DFT results

Mg2O3Zn (C2/m), (100) surface, 12.8 Å film
functional: PBE
electron affinity: 2.74 eV

N2SiZn (R3m)
functional: MACE-MPA-0 (machine-learned potential)
lowest optical phonon at the zone centre (negative if imaginary): 153.7 cm⁻¹

AlAs2Ga2Sb (P3m1), (11-20) surface, 8.2 Å film
functional: PBE+D3(BJ)
calculated band gap: 0.84 eV

OsRuAs4 (P2/m), (110) surface, 10.6 Å film
functional: HSE06
work function: 5.10 eV

SiTi (Cmmm), (010) surface, 10.3 Å film
functional: PBEsol
work function: 3.72 eV

zinc-blende AlAs (F-43m), (110) surface, 12.2 Å film
functional: r2SCAN
mean distance to the nearest neighbour: 2.437 Å
distance between the film's outermost nuclei: 10.47 Å
shortest distance between two atoms: 2.417 Å

TaWMo2Ge4Si4 (Imm2)
functional: PBE
volume: 14.8 Å³ per atom

Mo4SeTe7 (Pm), neutral Te vacancy (site 7 of 7), 24-atom cell
functional: rev-vdW-DF2
mean outward shift of the defect site's first shell of neighbours: -0.076 Å
largest shift of a host atom: 0.091 Å

GeSi2Sn (R3m)
functional: r2SCAN
density of states within about 0.4 eV of the Fermi level: 0.064 states/eV per atom

Fe2Ni9Pt (P-3m1), (0001) surface, 6.2 Å film
functional: r2SCAN
remark: doubtful
net moment: 1.14 μB per atom

BiNbS2Se2 (Pm), sheet, 1 layer
functional: r²SCAN+rVV10
remark: doubtful
electron affinity: 5.32 eV

TiNbInC (P-6m2), Pb substituting for In (next to 6 In and 6 Nb), 1 in 8
functional: PBEsol
substitution energy: 0.64 eV

AgCuAs2S2 (Pmn21), (100) surface, 5.7 Å film
functional: RPBE
ionization potential: 4.79 eV

AgC2Na3O6 (P-6m2)
functional: PBE
remark: doubtful
hole mass (harmonic mean over directions): 2.256 m_e

Hg4Se5Zn (R3m)
functional: Stillinger-Weber (force field)
remark: without LO-TO splitting
top optical phonon: 309 cm⁻¹

AlGa2In3N6 (P31m)
functional: PBE
volume: 13.7 Å³ per atom

L21 Fe2SnTi, (110) surface, 8.4 Å film
functional: r2SCAN
remark: doubtful
work function: 4.38 eV

Al3As2P (P3m1), Te atom occupying a P lattice site (Te_P), under +1.2% of biaxial strain in the (0001) plane ({111} on the underlying cubic axes), 1 in 4
functional: PBEsol
remark: doubtful
net spin moment of the cell: 0.109 μB
largest spin moment on one atom: 0.002 μB

beta-CdH2O2, neutral H vacancy (V_H), 30-atom cell
functional: rev-vdW-DF2
net spin moment of the cell: 0.999 μB
largest spin moment on one atom: 0.346 μB

AlGa2P3 (P3m1), (11-20) surface, 7.7 Å film
functional: LDA
ionization potential: 5.65 eV

AgAs2CeZn (P3m1), (11-20) surface, 6.5 Å film
functional: PBE
mean distance to the nearest neighbour: 2.619 Å
distance between the film's outermost nuclei: 4.724 Å
shortest distance between two atoms: 2.503 Å

InGaSb2 (P3m1), (11-20) surface, 4.5 Å film
functional: PBEsol
remark: doubtful: it includes the strain energy of another functional's geometry
surface energy: 0.37 J/m²

CGe3Si4 (P-43m), neutral Ge vacancy (V_Ge), 32-atom cell, from the pure elements
functional: PBE
defect formation energy: 1.80 eV

AlInO6Sc2 (R3), neutral O vacancy (V_O) (site 1 of 2), 40-atom cell, from the pure elements
functional: SevenNet-l3i5 (machine-learned potential)
defect formation energy: 5.71 eV

AsGa3N2 (Cmc21)
functional: r2SCAN
calculated band gap: 1.77 eV

Al3AsP2 (Imm2), (100) surface, 11.8 Å film
functional: HSE06@PBE
calculated smallest direct gap: 2.129 eV

Cd5Hg2SeTe6 (Imm2), neutral Cd-on-Hg antisite (Cd_Hg), 28-atom cell, from the pure elements
functional: r²SCAN+D3(BJ)
remark: doubtful: it includes the strain energy of another functional's geometry
defect formation energy: -0.73 eV

CuPt-ordered InGaP2 (R3m), Si substituting for P (next to 3 Ga and 1 In), under +1.5% of biaxial strain in the (0001) plane ({111} on the underlying cubic axes), 1 in 14
functional: LDA
remark: doubtful: it includes the strain energy of another functional's geometry
substitution energy: 1.51 eV

AsCd2I (R3m)
functional: B3LYP
calculated widest gap near the Fermi level: 0.988 eV
calculated gap between filled and empty levels: 0.988 eV

Co5Pd (P-6m2), Fe atom occupying a Co lattice site (Fe_Co) (site 3 of 3), 20% Fe
functional: r2SCAN
density of states within about 0.4 eV of the Fermi level: 0.797 states/eV per atom
spin polarisation near the Fermi level: -65.90 %
net spin moment of the cell: 10.35 μB
largest spin moment on one atom: 2.917 μB

Rb5Ca2As3 (I4/mmm)
functional: AM05
volume: 36.2 Å³ per atom

rocksalt CHf, (001) surface, 7.0 Å film
functional: PBEsol
mean distance to the nearest neighbour: 2.258 Å
distance between the film's outermost nuclei: 4.592 Å
shortest distance between two atoms: 2.220 Å